Task: estimate the DFT-r2SCAN result for B diffusion along the Σ11 (113)[1-10] symmetric tilt grain boundary in bcc W (remark: this method missed its lab check).
Answer: E(substitutional B) − E(most stable B state there) 2.05 eV and energy of interstitial B above the most favourable B configuration there 0.00 eV